Task: estimate the PBE result for Li2Fe3TeO8 (space group P63mc) (+1.5% biaxial strain in the (0001) plane) (remark: doubtful).
Answer: near-Fermi-level density of states (DOS, window half-width ≈ 0.4 eV) 0.487 states/eV per atom

Task: estimate the WC result for CdAuSb (space group P4/nmm).
Answer: near-Fermi-level density of states (DOS, window half-width ≈ 0.4 eV) 0.299 states/eV per atom

Task: estimate the PBE result for Mg6CdFeO8 (space group P4/mmm) (+1% biaxial strain in the (001) plane) (remark: doubtful).
Answer: near-Fermi-level density of states (DOS, window half-width ≈ 0.4 eV) 0.165 states/eV per atom and spin polarization around the Fermi energy -90.94 %

Task: estimate the PBEsol result for Ti4Hf4CN7 (space group Amm2).
Answer: near-Fermi-level density of states (DOS, window half-width ≈ 0.4 eV) 0.334 states/eV per atom

Q: What does rev-vdW-DF2 give for W2Mo2Se3Te5 (space group Pm) (shear strain of +1.12% between the [100] and [010] directions)?
A: The near-Fermi-level density of states (DOS, window half-width ≈ 0.4 eV) is 0.304 states/eV per atom.

Task: estimate the PBE+D3(BJ) result for TaW2MoS8 (space group P3m1) (uniaxially strained by +3% along [1-100]).
Answer: near-Fermi-level density of states (DOS, window half-width ≈ 0.4 eV) 0.174 states/eV per atom, energy relative to the unstrained structure 10.15 meV atom⁻¹ and longitudinal stress in uniaxial tension (+) or compression (−) 6.085 GPa

Task: estimate the r2SCAN result for Au8Sb3As (space group P4mm).
Answer: near-Fermi-level density of states (DOS, window half-width ≈ 0.4 eV) 0.399 states/eV per atom

Q: What does PBE give for MgAgN (space group Pnma) (uniaxially strained by -0.8% along [100])?
A: The near-Fermi-level density of states (DOS, window half-width ≈ 0.4 eV) is 0.159 states/eV per atom.

Q: What does LAK give for Ti2WMoAl12 (space group I4/mmm) (under 9 GPa pressure)?
A: The near-Fermi-level density of states (DOS, window half-width ≈ 0.4 eV) is 0.211 states/eV per atom.

Task: estimate the r2SCAN result for Chevrel-phase LiMo6Se8 (space group R-3).
Answer: near-Fermi-level density of states (DOS, window half-width ≈ 0.4 eV) 0.528 states/eV per atom

Task: estimate the PBE result for WMoS6 (space group Cmmm).
Answer: near-Fermi-level density of states (DOS, window half-width ≈ 0.4 eV) 0.583 states/eV per atom

Task: estimate the PBEsol result for SiGe2Sb4 (space group P21/m).
Answer: near-Fermi-level density of states (DOS, window half-width ≈ 0.4 eV) 0.352 states/eV per atom

Task: estimate the AM05 result for CoSi2 (cobalt disilicide) (space group Cmce).
Answer: near-Fermi-level density of states (DOS, window half-width ≈ 0.4 eV) 0.292 states/eV per atom

Task: estimate the r²SCAN+rVV10 result for MgSn3Zn2O6 (space group P4mm).
Answer: near-Fermi-level density of states (DOS, window half-width ≈ 0.4 eV) 0.125 states/eV per atom

Q: What does PBE give for NbMoN2 (space group Pnnm)?
A: The near-Fermi-level density of states (DOS, window half-width ≈ 0.4 eV) is 0.435 states/eV per atom and the relative energy taking the P-3m1 atomic ordering with 25% unlike-species pairs as zero is -17.80 meV atom⁻¹.

Task: estimate the GFN1-xTB (tight binding) result for TaW3S8 (space group Pmm2) (+1% isotropic strain within the (010) plane).
Answer: near-Fermi-level density of states (DOS, window half-width ≈ 0.4 eV) 0.289 states/eV per atom, energy relative to the unstrained structure 2.493 meV atom⁻¹ and ⟨σ_∥⟩ (tension positive) 2.209 GPa

Task: estimate the LDA result for In2PI (space group P3m1) (under 1.5 GPa pressure).
Answer: near-Fermi-level density of states (DOS, window half-width ≈ 0.4 eV) 0.226 states/eV per atom

Task: estimate the AM05 result for HfTi2Ta3N6 (space group Pmm2).
Answer: near-Fermi-level density of states (DOS, window half-width ≈ 0.4 eV) 0.416 states/eV per atom

Q: What does PBEsol give for SnSi7C4Ge4 (space group P3m1) (+0.8% biaxial strain in the (0001) plane)?
A: The near-Fermi-level density of states (DOS, window half-width ≈ 0.4 eV) is 0.131 states/eV per atom, the energy relative to the unstrained structure is 1.084 meV atom⁻¹ and the ⟨σ_∥⟩ (tension positive) is 1.585 GPa.

Task: estimate the PBE result for Ca2FeSbO6 (space group P21/m) (under 4.5 GPa pressure) (remark: not the ground state).
Answer: near-Fermi-level density of states (DOS, window half-width ≈ 0.4 eV) 0.205 states/eV per atom, spin polarization around the Fermi energy -51.75 % and maximum site-projected spin moment 3.630 μB

Task: estimate the PBEsol result for TiNbCo4 (space group R-3m).
Answer: near-Fermi-level density of states (DOS, window half-width ≈ 0.4 eV) 1.415 states/eV per atom

Q: What does PBEsol give for Ti5Ga4 (space group P63/mcm) (uniaxially strained by +1% along [0001])?
A: The near-Fermi-level density of states (DOS, window half-width ≈ 0.4 eV) is 1.052 states/eV per atom, the energy relative to the unstrained structure is 0.741 meV atom⁻¹ and the longitudinal stress in uniaxial tension (+) or compression (−) is 1.936 GPa.

Q: What does PBEsol give for LaNi3 (space group R-3m) (remark: doubtful)?
A: The near-Fermi-level density of states (DOS, window half-width ≈ 0.4 eV) is 0.820 states/eV per atom.

Task: estimate the r2SCAN result for ZrNb5N6 (space group R32) (under 6 GPa pressure).
Answer: near-Fermi-level density of states (DOS, window half-width ≈ 0.4 eV) 0.274 states/eV per atom

Task: estimate the PBEsol result for Pt4GeSi3 (space group Pmn21) (+2.4% biaxial strain in the (010) plane).
Answer: near-Fermi-level density of states (DOS, window half-width ≈ 0.4 eV) 0.259 states/eV per atom, energy relative to the unstrained structure 13.49 meV atom⁻¹ and ⟨σ_∥⟩ (tension positive) 5.750 GPa

Q: What does LDA give for V2WMoS8 (space group Pmm2) (under biaxial strain of +1.5% in the (010) plane, other dimensions fixed) (remark: doubtful)?
A: The near-Fermi-level density of states (DOS, window half-width ≈ 0.4 eV) is 0.449 states/eV per atom.

Q: What does PBE give for AuAg9InSn (space group P4mm) (uniaxially strained by -2% along [001])?
A: The near-Fermi-level density of states (DOS, window half-width ≈ 0.4 eV) is 0.292 states/eV per atom, the energy relative to the unstrained structure is 0.879 meV atom⁻¹ and the longitudinal stress in uniaxial tension (+) or compression (−) is -0.766 GPa.

Task: estimate the PBEsol result for HfTiRu2O8 (space group P2/m) (remark: doubtful: the average over energy may be far from the value at the Fermi level itself, and can even change the other way).
Answer: near-Fermi-level density of states (DOS, window half-width ≈ 0.4 eV) 0.644 states/eV per atom

Task: estimate the PBE result for CoFe (space group R-3m).
Answer: near-Fermi-level density of states (DOS, window half-width ≈ 0.4 eV) 1.351 states/eV per atom and maximum site-projected spin moment 1.515 μB
Measurements on CoFe (Pm-3m) find an ordered moment of 2.9 μB (for Fe).

Task: estimate the LDA result for TaWS2Se2 (space group P3m1) (uniaxially strained by +1.2% along [1-100]) (remark: doubtful: the average over energy may be far from the value at the Fermi level itself, and can even change the other way).
Answer: near-Fermi-level density of states (DOS, window half-width ≈ 0.4 eV) 0.354 states/eV per atom

Task: estimate the r2SCAN result for EuPb3 (space group P4/mmm) (shear strain of +3.6% between the [110] and [001] directions).
Answer: near-Fermi-level density of states (DOS, window half-width ≈ 0.4 eV) 0.785 states/eV per atom, maximum site-projected spin moment 6.532 μB, energy relative to the unstrained structure 2.917 meV atom⁻¹ and τ_shear 0.892 GPa

Task: estimate the AM05 result for Fe2GeSi (space group P-6m2) (+3% biaxial strain in the (0001) plane).
Answer: near-Fermi-level density of states (DOS, window half-width ≈ 0.4 eV) 0.899 states/eV per atom, spin polarization around the Fermi energy -57.57 % and maximum site-projected spin moment 1.127 μB